DFT results

* YCrO₃ (R3̄c, rhombohedral), -1.5% biaxial strain in the (0001) plane: DFT (r2SCAN) total magnetic moment per atom 0.00 μB per atom
* MnFePtNi (Pmm2, orthorhombic), +3% biaxial strain in the (010) plane: RPBE (remark: doubtful) total magnetic moment per atom 0.00 μB per atom
* FeCo2Pt (Cm), +1.5% uniaxial strain along [001]: DFT (PBE) total magnetic moment per atom 1.61 μB per atom
* Bi₂RuFeO₆ (R3, rhombohedral), -1% biaxial strain in the (0001) plane: DFT (PBEsol) total magnetic moment per atom 0.39 μB per atom
* CeB₃C₃ (R3m, rhombohedral): DFT-LDA total magnetic moment per atom 0.00 μB per atom
* Co (Fm3̄m, cubic): WC total magnetic moment per atom 1.66 μB per atom; vs measured: saturation moment per atom 1.7 μB (fcc, approximate value)
* Nb₃Fe₂Ga₆ (Pmmn, orthorhombic): DFT (PBE) total magnetic moment per atom 0.00 μB per atom
* L10 NiPt (P4/mmm), spins alternating (110) planes: DFT (PBEsol) total magnetic moment per atom 0.00 μB per atom; vs measured: NiPt (disordered, Fm-3m): saturation moment per atom 0.25 μB (disordered, vibrating sample magnetometer)
* Fe₈CuNi₃ (P3̄m1, trigonal): DFT (PBE) total magnetic moment per atom 1.81 μB per atom
* FeAlO₃ (R32, rhombohedral): DFT (PBE) (remark: not the ground state) total magnetic moment per atom 0.94 μB per atom; vs measured: FeAlO3 (orthorhombic, Pna21): saturation moment per atom 0.08 μB (powder, approximate, spontaneous magnetization per Fe)
* HfVN2 (P4/mmm), spins ferromagnetic: hybrid DFT (HSE06) total magnetic moment per atom 0.51 μB per atom
* SrEu₃O₄ (Pm3̄m, cubic), on the lattice of BaEu3O4: DFT (r2SCAN) total magnetic moment per atom 2.62 μB per atom